r²SCAN ΔSCF on r²SCAN+rVV10 geometries run on hydroxyl-terminated hexagonal La2O3(0001) with a surface OH density of 10.0 nm⁻², O atom (bonded to H and C, and to La of the surface; donating an H bond to O) of intact adsorbed HCOOH, adsorbate coverage of 0.83 per nm² (remark: its lab check passed, but had no case like this; one of several forms of this termination; the surface is metastable, as it has a lower form; the substrate's O line converged slowly; at best metastable, as a reacted form is lower; a bond of the surface opens) finished: O 1s BE shift from the substrate line (initial-state part only) = 2.25 eV
r²SCAN ΔSCF on r²SCAN+rVV10 geometries run on (101) face of alpha-cristobalite SiO2 carrying 4.9 hydroxyls per square nanometre as single silanols, O atom (in H5O3Si2; bonded to H and O; accepting an H bond from O, donating an H bond to O) of the adsorbed product of the step O-SiH2(SiH3)* + O3 → O-SiH(SiH3)(OOOH)* (earlier: Si3H8 binds at O-H and loses SiH3 as SiH4), adsorbate coverage of 0.61 per nm² (remark: not checked against measurements; the product may have lower forms) finished: initial-state contribution to the O 1s core-level shift relative to O bonded to O in gas-phase O3 = -0.98 eV